Computed values

compound; system; theory; remark; result
4H-polytype SiC, (0001) surface with bilayer steps, remaining dangling bonds terminated by H; "reaction SiHCl(g) → SiHCl* (addition to dangling bonds; the Si atom bridges the two sites) at two neighbouring atoms of a step's edge (bare C and bare C), 2.62 nm² simulation cell"; r2SCAN+rVV10; -; "zero-point correction to the activation barrier (from the adsorbed state) -0.02 eV; zero-point correction to the transition-state energy (relative to the separated reactants) 0.12 eV; zero-point correction to the reaction energy (from the separated reactants to the product) 0.13 eV"
hydroxylated (101) surface of α-cristobalite SiO2 with 4.9 single silanol groups nm⁻²; etch step (*O)3Si(CH3) + O(g) → (*O)3Si(CH2•) + OH(g) (O• taking H), in-plane supercell area: 1.63 nm2; r2SCAN+rVV10; -; "zero-point correction to the activation barrier (from the adsorbed state) -0.09 eV; zero-point correction to the transition-state energy (relative to the separated reactants) -0.07 eV; zero-point correction to the adsorption energy before reaction 0.02 eV; zero-point correction to the reaction energy (from the separated reactants to the separated products) -0.14 eV"
otherwise bare AlN(10-10); "reaction NH3(g) + H* → NH2* + H2(g) (exchange with a surface group; the molecule's H atom bonds to the surface group's H atom, and the rest of the molecule stays on the surface) at a surface Al atom, 1.23 nm² simulation cell"; r2SCAN+rVV10; "the saddle covers only a later part of the step; the saddle may be that of another motion"; "zero-point correction to the activation barrier (from the adsorbed state) -0.18 eV; zero-point correction to the transition-state energy (relative to the separated reactants) -0.05 eV"
Si(111), with one H on each top Si atom; etch step (*Si)SiI3 + HCl(g) → *SiH + SiI3Cl(g) (HCl breaking the last Si-Si back bond), 1.15 nm² cell; r2SCAN+rVV10; -; "zero-point correction to the activation barrier (from the adsorbed state) -0.08 eV; zero-point correction to the transition-state energy (relative to the separated reactants) -0.05 eV; zero-point correction to the adsorption energy before reaction 0.03 eV; zero-point correction to the reaction energy (from the separated reactants to the separated products) 0.05 eV"
zinc-blende ZnS(110), with one H2S for each top Zn, a third of them split into SH and H; reaction S-H* + MoO2Cl2 → S-MoO2Cl* + HCl (first ligand exchange), 1.22 nm² simulation cell; r2SCAN+rVV10; the reference surface relaxed to a lower form; "zero-point correction to the activation barrier (from the adsorbed state) -0.10 eV; zero-point correction to the transition-state energy (relative to the separated reactants) -0.07 eV; zero-point correction to the adsorption energy before reaction 0.03 eV; zero-point correction to the reaction energy (from the separated reactants to the separated products) -0.05 eV"
amorphous HfO2 with 6.7 F per nm²; etch step *HfF5 + *O + HF(g) + HF(g) → *HfF5-F + *O-H + HF(g) (HF splitting its H-F bond over HfF5 and O, with a second HF as the proton's relay), at a site where one Hf atom starts bonded to F at 1.89, F at 2.06, F at 2.09, F at 2.15, F at 2.16, O at 1.96 Å, 1.19 nm² cell; r2SCAN+rVV10; "one patch of a glass that a learned potential made; one site of one small amorphous model; the surface is metastable, as it has a lower form"; "zero-point correction to the activation barrier (from the adsorbed state) -0.06 eV; zero-point correction to the transition-state energy (relative to the separated reactants) 0.12 eV; zero-point correction to the co-adsorption energy of both molecules before reaction 0.17 eV; zero-point correction to the reaction energy (from the separated reactants to the separated products) 0.08 eV"
otherwise clean pseudomorphic Si0.5Ge0.5(001)-2×1 on Si (−2.0% in-plane strain); "reaction SiH2CH3* → SiH(CH3)* + H* (decomposition of an adsorbed fragment; the group's H moves to a surface Si atom that is three or more bonds from its site, and its Si atom bonds to a surface Ge atom that is two bonds from its site) at the two atoms of one dimer (Si-SiH2CH3 and Si-H), 2.36 nm² simulation cell"; r2SCAN+rVV10; "a structure isn't fully relaxed; one random arrangement of the alloy"; zero-point correction to the activation barrier (from the start of the path) -0.11 eV
clean GaN(10-10) surface; "reaction Ga(CH3)3(g) → Ga(CH3)2* + CH3* (dissociative adsorption; Ga(CH3)2 goes to the N atom and CH3 to the Ga atom) at two top atoms that surface each other across a trough (bare Ga and bare N), 1.32 nm² simulation cell"; r2SCAN+rVV10; -; "zero-point correction to the activation barrier (from the adsorbed state) -0.01 eV; zero-point correction to the transition-state energy (relative to the separated reactants) 0.01 eV; zero-point correction to the adsorption energy before reaction 0.02 eV; zero-point correction to the reaction energy (from the separated reactants to the product) 0.02 eV"
NH2/NH-terminated β-Si3N4(0001) (6.0 NH2/nm², 6.0 NH/nm²); etch step (*N)2(*NH)SiF + HCl(g) + NH3(g) → (*N)2SiClF···*NH2 + NH3(g) (HCl adding across the Si-N back bond (to *NH), with NH3 as the proton's relay), lateral cell size: 1.50 nm²; r2SCAN+rVV10; the saddle covers only a later part of the step; "zero-point correction to the activation barrier (from the start of the path) -0.08 eV; zero-point correction to the transition-state energy (relative to the separated reactants) 0.15 eV"
Ir(111) at a terrace loading of 3.9 Cl/nm²; etch step *IrCl3 + *Cl → IrCl4(g) (the Ir is an adatom, and takes Cl from the terrace), in-plane supercell area: 1.02 nm2; r2SCAN+rVV10; -; zero-point correction to the activation barrier 0.00 eV
H-covered Si0.75Ge0.25(001)-2×1; reaction H* + H* → H2(g) (recombinative desorption) at neighbouring atoms of two dimers in one row (Si-H and Si-H), 2.41 nm² cell; r2SCAN+rVV10; one random arrangement of the alloy; "zero-point correction to the activation barrier -0.10 eV; zero-point correction to the reaction energy (to the separated products) -0.16 eV"
Co(0001) clean surface; "reaction MoCl3* → MoCl2* + Cl* (further dissociation; following MoCl5 → MoCl4* + Cl* and then MoCl4* → MoCl3* + Cl*; the grafted Mo is bonded to five Co of the surface), 0.84 nm² simulation cell"; r2SCAN+rVV10; the reference surface isn't in its lowest form; zero-point correction to the activation barrier (from the start of the path) -0.01 eV